[DFT (r2SCAN)] Ti2SnB [P6_3/mmc]: formation energy per atom = -0.56 eV per atom
[DD-RSH-CAM with spin-orbit coupling] In2GaAlSe4 [P3m1]: calculated band gap = 2.06 eV
[DFT (r2SCAN)] Al2SiO5 [Cmcm]: shear modulus of elasticity = 129 GPa, elastic modulus = 327 GPa [lab value: Al2SiO5 (sillimanite, Pnma): shear modulus 92.86 GPa (single crystal, isotropic average), Young's modulus 235.9 GPa]
[r2SCAN+rVV10] ZnGa2ON2 [P3m1]: net magnetic moment μ = 0.00 Bohr magnetons per atom